First-principles data

With HSE06 hybrid DFT, we obtain for NaCaClBr₂ (Cmcm) a calculated minimum direct band gap of 5.431 eV.
Calculations on WNiP (P-62m) with r2SCAN meta-GGA yield an average volume per atom of 12.2 A^3/atom.
Calculations on a neutral Mg-on-Rh antisite (8-fold site) in Mg5Rh6Bi (C2/m) (36-atom cell) with vdW-DF-C09 yield a D(E) averaged from about 0.4 eV below to about 0.4 eV above E_F of 0.302 states/eV per atom.
Calculations on ordered Zn₀.₂Cd₀.₈Se₀.₄S₀.₆ (C2) with r2SCAN meta-GGA yield an average volume per atom of 25.5 A^3/atom.
Calculations on a neutral Te-on-Ge antisite (site 2 of 4) in Sn4Ge4SeTe7 (P1) (32-atom cell) with B1WC (remark: doubtful) yield a calculated max. energy gap near E_F of 0.662 eV and a calculated E_LUMO − E_HOMO of 0.662 eV.
With r²SCAN+SOC, we obtain for the (010) surface of Sn2Si3C4Ge (Imm2) (3.4 Å film) (remark: doubtful) a D(E) averaged from about 0.2 eV below to about 0.2 eV above E_F of 0.182 states/eV per atom.
With GGA-PBEsol, we obtain for BaSr₂IrO₆ (C2/m) a formation energy from the elements of -2.07 eV atom⁻¹.
Calculations on the point defect Cd_Ta in TaAs (I4₁md) (substitution level 1/18) with MS0 (remark: doubtful: it includes the strain energy of another functional's geometry) yield a substitution energy E_sub of 3.40 eV.